Computed values

Q: What does PBE give for MoWB2 in I41md?
A: The formation energy per atom is -0.4 eV atom⁻¹.

Q: What does r2SCAN give for B1 Mg6 N1 Zn2 in P4/mmm?
A: The computed E_gap is 0.0 eV.